We ran DFT-PBEsol on tetragonal Cu3WMg2 [P4/mmm] and found that its ΔHf is 0.13 eV/atom. We ran DFT-PBEsol on Zn2InAl2 [I4/mmm] and found that its ΔHf is 0.07 eV/atom. When monoclinic HgLi2SiS2Se2 [C2] is calculated with PET-OMAD-S+D3(BJ) (machine-learned potential), the ΔHf is -0.83 eV/atom. When Mg3ZnO4 [Pmm2] is calculated with DFT-r2SCAN, the ΔHf is -2.63 eV/atom.